* monoclinic Ag2AuIn3Sn2 [Pm]: PBE average nearest-neighbor distance at the 7-coordinate Au site 2.876 Å